DFT (PBEsol) predicts that wurtzite indium nitride (P63mc) (-2.4% biaxial strain in the (11-20) plane) has a lattice constant a of 3.497 Å, a lattice constant c of 5.579 Å, a density of 7.077 g/cm³, a mean distance to the nearest neighbour of 2.140 Å, a shortest distance from In to its first shell of neighbours of 2.140 Å and a longest distance from In to its first shell of neighbours of 2.147 Å. In experiments on unstrained InN (wurtzite, P63mc), a = 3.545, c = 5.703 Å (298 K) and the density is 6.88 g/cm³ (300 K).
DFT (PBE) predicts that Fe3P2O10 (C2/m) (-1% uniaxial strain along [100]) has a lattice constant a of 13.49 Å, a lattice constant b of 5.258 Å, a lattice constant c of 5.183 Å, a density of 3.743 g/cm³, a mean distance to the nearest neighbour of 1.655 Å and a shortest distance from Fe to its first shell of neighbours of 1.864 Å.